DFT results

r²SCAN gives zinc-blende AlP [F-43m] (-0.8% biaxial strain in the (001) plane) (remark: without LO-TO splitting) a highest phonon wavenumber at q = 0 (without LO–TO splitting) of 446 cm^-1. When unstrained AlP (zincblende, F-43m) is measured, the zone-centre TO phonon is 54.5 meV.
mBJ predicts that 15R-ZnS [R3m] (+2.25% shear strain between [11-20] and [1-100]) has a conduction-band effective mass of 0.27 m_e. Experiment gives unstrained ZnS (phase not stated) an electron mass of 0.28 m_e (300 K).
PBEsol gives the lanthanum palladium gallium arsenide La2Pd2GaAs [Imm2] a theoretical band gap Eg of 0.00 eV.
MACE-MPA-0+D3(BJ) (machine-learned potential) gives ordered Ga0.5Al0.5Sb [Pmn21] (remark: without LO-TO splitting) a highest phonon wavenumber at q = 0 (without LO–TO splitting) of 302 cm^-1.
LDA gives ordered ZnSe0.5Te0.5 [R-3m] a DOS within ~0.2 eV of EF of 0.325 states/eV per atom and a mean magnitude of the group velocity on the Fermi surface of 6.336 10⁵ m/s.
PBEsol predicts that double perovskite Ba2ScNbO6 (remark: doubtful) has a hole effective mass mh* harmonically averaged over directions of 1.381 m_e.
HSE06@PBE gives a sheet of HSnPO3 (+0.75% uniaxial strain in its plane, at right angles to a shortest lattice vector) a theoretical band gap Eg of 5.25 eV.
PET-OMAD-S+D3(BJ) (machine-learned potential) predicts that chalcopyrite BeSnAs2 (+1% uniaxial deformation along [110]) (remark: without LO-TO splitting) has a highest phonon wavenumber at q = 0 (without LO–TO splitting) of 555 cm^-1.
GW (G₀W₀@PBEsol) gives ordered In0.5Ga0.5P0.5As0.5 [P3m1] a theoretical smallest direct gap of 0.990 eV.
PBEsol gives Zr2CN [P4/mmm] (+3% uniaxial deformation along [001]) a lowest zone-centre optic mode frequency (negative when imaginary) of 206.5 cm^-1.
GFN1-xTB (tight binding) predicts that ordered Sn0.125Si0.875 [R3m] (remark: doubtful: the gap is so narrow that the bands may be crossed or inverted) has a theoretical band gap Eg of 0.13 eV.
PET-OMat-S (machine-learned potential) gives FePdB [Ima2] a volume per atom of 10.7 Å³/atom.